First-principles data

According to sX-LDA, In2Ga3AlSb6 (No. 156) (remark: doubtful: the gap is so narrow that the bands may be crossed or inverted) has a calculated band gap of 0.06 eV. At the DFT-PBEsol level, D022 TiAl3 (remark: without LO-TO splitting) shows a highest zone-center phonon of 349 cm-1.